Computed values

PBEsol predicts that Ba2F5Fr (I4/mmm) (on the lattice of FrPb2F5) has a lowest optical phonon at the zone centre (negative if imaginary) of -81.52 cm⁻¹, a mean electronic relative permittivity of 2.675, a long-wavelength refractive index (mean over directions) of 1.635 and a birefringence (extraordinary less ordinary index) of -0.024.
HSE06+D3(BJ) gives HfPt3S8 (P-3m1) (+1.5% biaxial strain in the (0001) plane) a volume of 18.3 Å³/atom.
r2SCAN gives Ca4Ga4O13Sc2 (I-42m) a highest zone-centre vibration of the computed cell of 735.0 cm⁻¹ and an energy of mixing from Ca4Sc6O13 and Ca4Ga6O13 in the I-43m structure of 4.807 meV/atom.
mTASK predicts that IMnO2Sb (P2_1/m) (remark: not the ground state) has a hole mass (harmonic mean over directions) of 0.932 m_e and a largest spin moment on one atom of 4.629 μB.
SevenNet-0 (machine-learned potential) gives Cu2HgSe2SnTe2 (Fmm2) (+0.5% uniaxial strain along [010]) (remark: without LO-TO splitting) a highest zone-center phonon of 177 cm-1.
r2SCAN gives AuRbS2 (P4/mbm) an electron effective mass of 0.66 m_e.
PBEsol predicts that tantalum monophosphide (TaP) (I4_1md) has a volume of 15.4 Å³/atom.
r2SCAN predicts that BaCaS4Sr2 (P2/m) has a volume of 27.9 Å³/atom.